DFT results

| Formula | Symmetry | System | Theory | Remark | Result |
|---|---|---|---|---|---|
| bare TiN(100) | - | Cl atom (bonded to Ti of the surface; one of 2 alike) of intact adsorbed SOCl2, coverage 0.86 per nm² | RPBE ΔSCF on r²SCAN+rVV10 geometries | not checked against measurements; partly dissociated, with a bond stretched by over 18%; at best metastable, as a reacted form is lower | BE(Cl 2p3/2) + Φ(adsorbate-free surface) − BE(Cl 2p3/2, Cl bonded to S in SOCl<sub>2</sub> gas) -5.45 eV |
| orthorhombic Ni<sub>2</sub>Si | Pnma, #62 | free-standing [001] NW (diameter 0.76 nm), 30 atoms per unit cell, composition Ni<sub>20</sub>Si<sub>10</sub>, T = 300 K, transport along the wire axis | r²SCAN | not checked against measurements; magnetic here, unlike the bulk, perhaps spuriously | G<sub>ball</sub> 2.22 G₀; Sharvin conductance per unit area 0.378 ×10¹⁵ S/m²; ballistic conductance per unit area relative to bulk 0.625; bulk-normalized conductivity (CRTA, same τ as bulk) 0.310; majority-spin fraction of the ballistic conductance 49 % |
| boron atom adsorbed on the (10-10) surface of ruthenium | - | 1.4 B/nm², most stable site | r²SCAN+rVV10 on rescaled rev-vdW-DF2 geometries | the same calculation in rev-vdW-DF2 missed its lab check on pure metals | E<sub>ads</sub>(B) vs. BH<sub>3</sub>(g) − 3/2 H<sub>2</sub>(g) (exothermic if < 0) -1.41 eV |
| clean C54-TiSi<sub>2</sub>(001) slab | - | Hf atom (bonded to 4 N, and to 2 Si of the surface) of intact adsorbed Hf(NEtMe)4, coverage 0.64 × 10¹⁴ cm⁻² | PBEsol ΔSCF on r²SCAN+rVV10 geometries | its lab check passed, but had no case like this; the thin slab distorts; the surface is metastable, as it has a lower form; its calibration, in a metal, may not carry over; less sure for a transition metal in a compound | Hf 4f7/2 binding energy (referenced to the Fermi level, calibrated to one measured line) 15.41 eV |
| Mo substituting for Ni at the Σ9 (221)[1-10] symmetric tilt grain boundary in CsCl-type NiAl | - | substituting on the most open Ni site, one solute atom per 0.74 nm² | r²SCAN | not checked against measurements | energy change on moving the solute from a substitutional site in bulk NiAl to the segregation site 0.07 eV |
| N on O's site near the interface of amorphous HfO2 on amorphous InGa3Zn2O8 | - | 1.5 Å into the amorphous InGa3Zn2O8 from interface 1, at a site bonded to 2 Ga + 1 Hf | TASK | one site in one model; a nearby site is lower; a lower state of another sort isn't counted; includes a wider rearrangement of the stack; not converged with the cell's size; an unsure charge correction; the same calculation in HSE06 missed its lab check | effective correlation energy U for defect charge q = +2 -1.60 eV |
| initially bare Au(100), after adsorbing 11.9 Cl per nm² | - | reaction Cl(g) → Cl(surface), 1.34 nm² cell | rev-vdW-DF2//r²SCAN+rVV10 | r2SCAN+rVV10 missed its lab check; a rebuilt layer, which a real surface needn't reach | cumulative average reaction energy up to this coverage, starting from zero -2.26 eV |
| wurtzite GaN | - | Si<sub>Ga</sub>–Mn<sub>Ga</sub> center, charge 0, spin 5/2, about Cs symmetry, nucleus: Si with 4 N at 1.74 to 1.79 Å, part of the defect, 3.18 Å from the atom with the most spin | PBEsol on HSE06 geometries | - | site spin magnetisation (Voronoi-cell integration) 0.011 electrons |